r2SCAN predicts that K3Li2IO6 [C2/m] has an average Bader volume of K of 19.5 Å³, an average Bader volume of Li of 3.6 Å³, an average Bader volume of I of 8.6 Å³ and an average Bader volume of O of 17.4 Å³.
r2SCAN predicts that tetragonal La5Si2Bi [I4/mcm, No. 140] has a 11 component of the elastic stiffness tensor in Voigt notation of 101 GPa, a 12 component of the elastic stiffness tensor in Voigt notation of 31.3 GPa, a 13 component of the elastic stiffness tensor in Voigt notation of 35.1 GPa, a 33 component of the elastic stiffness tensor in Voigt notation of 58.6 GPa, a 44 component of the elastic stiffness tensor in Voigt notation of 22.4 GPa and a 66 component of the elastic stiffness tensor in Voigt notation of 21.7 GPa.
r2SCAN predicts that tetragonal strontium nickel copper nitride Sr2NiCuN [P4/mmm, No. 123] has an interband contribution to ε_2 at 0.5 eV of 28, an interband contribution to ε_2 at 0.75 eV of 16, an interband contribution to ε_2 at 1 eV of 13, an interband contribution to ε_2 at 1.25 eV of 10, an interband contribution to ε_2 at 1.5 eV of 11 and an interband contribution to ε_2 at 2 eV of 10.
r2SCAN predicts that trigonal Mn4Zn2CN [P-3m1, No. 164] (remark: metallic, and in good metals electrons carry most of the heat) has a ratio of bulk to shear moduli (K/G) of 1.27, a longitudinal wave velocity of 5.90 km/s, a transverse sound velocity of 3.66 km/s, an average sound velocity of 4.03 km/s, a characteristic Debye temperature Θ of 531 K and a κ_min of 1.4 W/(m·K).